Computed values

* Ge(111):H (1 ML H on the top Ge atoms) after adsorption of 2.4 O per nm², removal of one surface atom as GeO(g), 1.25 nm² cell: RPBE//r2SCAN+rVV10 (remark: not checked against measurements; an upper bound) removal energy (at the easiest site found, with any ligands taken from the surface) 2.92 eV
* amorphous 3:1:2 indium-gallium-zinc oxide, In atom (bonded to 5 O and 1 H; to 6 O without the defect; 1.97 Å from the defect) at an O vacancy holding one H (charge +1; as H on metal; the missing O was bonded to 3 In and 1 Ga; nearest metals Ga at 1.9 Å, In at 2.2 Å, In at 2.3 Å, In at 2.7 Å and Zn at 3.0 Å): DFT (r2SCAN) (remark: such values missed their lab check, which had only other elements; a learned potential made the glass) quadrupole coupling C_Q of ¹¹⁵In 218 MHz, field-gradient asymmetry η 0.28
* antiferrodistortive TiSrO₃, Os on the Ti site, net spin 2 μB at charge 0 and 1 μB at charge -1: DFT (r2SCAN) (remark: depends on the cell's size; may include a distortion of the host itself; this method missed its lab check) transition level above valence band (0/-1) 2.07 eV, transition level below conduction band (0/-1) 0.23 eV
* diamond(110) surface, elsewhere covered by H, reaction SiH3* → SiH2* + H* (decomposition of an adsorbed fragment; the group's H moves to a surface C atom that is bonded to its site) at two bonded surface atoms (C-SiH3 and bare C), 1.07 nm² cell: r2SCAN+rVV10 (remark: the reference surface relaxed to a lower form) H-C distance at the transition state (a bond that the reaction forms) 1.53 Å, Si-H distance at the transition state (a bond that the reaction breaks) 1.69 Å, lower bound on the transition state's imaginary frequency 1555 cm-1
* bare (0001) surface of α-Al₂O₃, reaction AlCl3(THF)* + 3 H* (on O) → Al vacancy holding 3 H + AlCl3(THF)(g) at a top Al atom (originally bonded to 3 O), 1.37 nm² cell: RPBE//r2SCAN+rVV10 (remark: not checked against measurements; a state may be metastable) desorption energy of the etch product 0.80 eV
* the reaction Ti(CH3)Cl3* + AlH3* → Ti(CH3)Cl2* + AlH3Cl* on Al-terminated Al3Ti(110): optB88-vdW//rev-vdW-DF2 (remark: this method puts whole depositions too far uphill) reaction energy (each species adsorbed separately) 0.28 eV
* otherwise clean GaSb(110), reaction CH3* → CH2* + H* (decomposition of an adsorbed fragment; the group's H moves to a surface Ga atom that is two bonds from its site, and its C atom bonds to a surface Sb atom that is bonded to its site) at two bonded surface atoms (Ga-CH3 and Sb-H), 1.58 nm² cell: transition-state theory on HSE06-D3(BJ)//r2SCAN+rVV10 (remark: r2SCAN+rVV10 missed its lab check on barriers; a structure isn't fully relaxed) log10 of the rate constant of crossing the barrier in s⁻¹ (400 °C) -11.3, log10 of the rate constant of crossing the barrier in s⁻¹ (550 °C) -6.8, log10 of the rate constant of crossing the barrier in s⁻¹ (700 °C) -3.8
* supported nickel cluster of 4 atoms on uncovered CoSi₂(111) (Si-Co-Si trilayer-terminated), unreacted with the surface: RPBE (remark: the same calculation in r2SCAN+rVV10 missed its lab check; the flat form isn't level) energy of the heaped or upright form less the flat-lying form 4.08 eV
* amorphous In-Ga-Zn oxide (In:Ga:Zn = 3:2:1), O atom (bonded to 2 In and 1 Ga; 3.31 Å from the defect) at an O vacancy holding one H (charge -1; as H on metal; the missing O was bonded to 2 In and 1 Ga; nearest metals Ga at 1.7 Å, In at 1.8 Å, In at 2.2 Å, Ga at 3.1 Å and Ga at 3.4 Å): DFT (r2SCAN) (remark: not checked against measurements; a learned potential made the glass; it may ionize in a larger cell; metals trap two of the electrons, and in HSE06 such forms are almost never as stable as charge +1; without the cell's charged background, about 0.2 eV higher per unit of positive charge; with the core hole its sign may differ) initial-state O 1s binding-energy shift (relative to its element's mean in the defect-free film) -0.51 eV, initial-state O 1s binding-energy shift (relative to the same atom without the defect) -0.12 eV
* beta-Ga₂O₃, pair made of Zr on the Ga site and a vacancy on the Ga sublattice, on the Ga site with 4 O neighbours at a mean 1.84 Å and the Ga site with 6 O neighbours at a mean 2.00 Å, net spin 1 μB at charge -1 and 0 μB at charge -2, in a metastable form at charge -1 and -2: HSE06 + one-dimensional multiphonon theory (remark: one charge is never the lowest (negative U); the host also self-traps holes; from an extrapolated curve; other routes probably dominate; such values missed their lab check badly, and real capture can be far faster) direct multiphonon capture cross-section at 300 K (hole capture at charge -2) 1.6e-15 cm², direct multiphonon capture cross-section at 150 K (hole capture at charge -2) 1.4e-15 cm², direct multiphonon capture cross-section at 450 K (hole capture at charge -2) 2.3e-15 cm², direct multiphonon capture coefficient at 300 K (hole capture at charge -2) 9.5e-09 cm³/s, activation energy of the capture cross-section near 300 K (hole capture at charge -2) 0.02 eV
* bare Rh(111), ordered monolayer of the carboxylic acid C12H25NO2 (R-COOH → RCOO* + ½ H2, R = 11-aminoundecyl), 4.02 molecules per nm², 1 per cell: r2SCAN+rVV10 on rev-vdW-DF2 geometries (remark: this kind of calculation missed its lab check; such changes were mostly too negative) change in work function on coating -1.22 eV
* zinc-blende GaP, pair made of S on the P site and a vacancy on the Ga sublattice, charge 0, spin 1, about C3v symmetry, nucleus: Ga with 4 P at 2.36 to 2.37 Å, 4.63 Å from the atom with the most spin, mean of 3 alike: DD-PBE0 on HSE06 geometries (remark: the isotropic part lacks core polarization) isotropic ⁶⁹Ga hyperfine coupling a -4.88 MHz, axial ⁶⁹Ga hyperfine coupling b (A∥ = a + 2b) -0.13 MHz
* zinc-blende GaAs (F-43m), As on Ga's site next to Ga on As's site, charge +1, spin 1/2, about Cs symmetry, nucleus: Ga with 3 As at 2.43 to 2.48 Å and 1 Ga at 2.49 Å, 2.49 Å from the atom with the most spin, mean of 2 alike: PBEsol on HSE06 geometries (remark: probably depends on the cell's size; sensitive to the k-mesh; the isotropic part lacks core polarization) isotropic ⁶⁹Ga hyperfine coupling a 159 MHz, axial ⁶⁹Ga hyperfine coupling b (A∥ = a + 2b) 27.0 MHz
* free-standing (111) slab of monoclinic (P21/c) ZrO₂ with 6 cation layers, bare, doped with 2 Gd for Zr and 1 O vacancy per 49 Å² cell, dopants in the outermost cation layer: PBEsol on r2SCAN+rVV10 geometries (remark: the same calculation in r2SCAN+rVV10 missed its lab check) segregation energy from the film's middle (negative if favorable) -0.880 eV per Gd
* the aqueous cleavage of the Si-O bond of Si(OSiH3)(OH)F-OSiH3 (a cluster model of SiO2) by water (helped by H3PO4), 3 further explicit waters, etchant at 1 mol/L, associative path: ωB97M-V/C-PCM//B3LYP-D4 (remark: this method missed its lab check) Gibbs energy of the third transition state relative to the separated reactants (H transfer, 25 °C) 59.1 kJ/mol
* Nb 4-atom cluster supported on TiN(111) with a complete O layer occupying the next layer of N sites, lowest form found, unreacted with the surface: DFT-PBEsol (remark: the same calculation in r2SCAN+rVV10 missed its lab check; rests on an intact structure that is metastable against reacting with the surface; the program warned about an electronic state; an idealized termination) binding energy per atom against free atoms (positive if bound) 5.92 eV
* amorphous In-Ga-Zn oxide (In:Ga:Zn = 1:3:6), O atom (bonded to 1 In, 1 Ga and 2 Zn at 1.88 to 2.14 Å), defect-free, quenched sample 5: HSE06 on r2SCAN geometries (remark: such values missed their lab check; a learned potential made the glass) quadrupole coupling C_Q of ¹⁷O -3.18 MHz
* TaCl₄ adsorbed on the Al-terminated Al₃Ta(110) surface pre-covered by 4.3 I nm⁻², 1.4 nm² cell: optB88-vdW//rev-vdW-DF2 (remark: the same calculation in rev-vdW-DF2 missed its lab check on clean surfaces; the layer rearranges into a higher form than its reference, and a lower one may exist; an adsorbed state may be short-lived) adsorption energy (negative if bound) -1.50 eV
* inward transport of atomic fluorine at the ZrSi₂ (021) facet terminated by silicon, axes c < a < b, the most weakly bound atom of an adsorbed layer of 9.8 F atoms/nm² (6 per cell), with the others left on the surface, from its most stable site up to 2.58 Å deep to that 2.58 to 5.16 Å deep: RPBE + harmonic transition-state theory on rescaled rev-vdW-DF2 geometries and vibrations (remark: not checked against measurements; metastable, as a structure with a displaced host atom lies lower; the saddle leads to a state with another adatom moved) log10 of the rate constant in s⁻¹ (200 °C) 5.9, log10 of the rate constant in s⁻¹ (300 °C) 7.2, log10 of the rate constant in s⁻¹ (400 °C) 8.0
* gaseous Ni(CO)2(NCMe), name: (acetonitrile)dicarbonylnickel: B2GP-PLYP-D3(BJ)//ωB97X-D3(BJ) (remark: not checked against measurements) anion vertical detachment energy 0.43 eV
* A-La₂O₃, Ni on the La site, charge +1, spin 2, about Cs symmetry, nucleus: Ni with 4 O at 1.86 to 1.93 Å, part of the defect and with the most spin: hybrid DFT (HSE06) (remark: transition-metal guests' couplings missed their lab check; a lower, rearranged state exists; much of the isotropic part may be the PAW potential's error; the orbital term is left out, and may be large) isotropic ⁶¹Ni hyperfine coupling a 44.9 MHz
* cubic Sc2O3 (Ia-3), Gd on Sc's site, on the 24d site with 6 O neighbours at a mean 2.12 Å: hybrid DFT (HSE06) (remark: this charge state isn't settled) distance from the Gd atom to its nearest neighbour, O (charge +2) 2.14 Å, displacement of the Gd atom from the lattice site (charge +2) 0.05 Å
* amorphous 2:1:3 indium-gallium-zinc oxide, O atom (neighbours Ga at 1.86 Å (which has 4 O), Zn at 1.98 Å (4 O), Zn at 2.06 Å (4 O), In at 2.25 Å (6 O)), defect-free, quenched sample 6: DFT (r2SCAN) (remark: not checked against measurements; a learned potential made the glass) initial-state O 1s binding-energy shift (relative to its element's mean in the defect-free film) 0.47 eV
* a-InGaO (In:Ga = 1:1), O atom (bonded to 1 In and 2 Ga; to 2 In and 2 Ga without the defect; 2.67 Å from the defect) at an O vacancy (charge 0; the missing O was bonded to 3 In and 1 Ga; nearest metals In at 1.7 Å, Ga at 1.8 Å, In at 2.2 Å, In at 2.6 Å and Ga at 3.0 Å): DFT (r2SCAN) (remark: not checked against measurements; a learned potential made the glass; with the core hole its sign may differ) initial-state O 1s binding-energy shift (relative to its element's mean in the defect-free film) 0.34 eV, initial-state O 1s binding-energy shift (relative to the same atom without the defect) 0.16 eV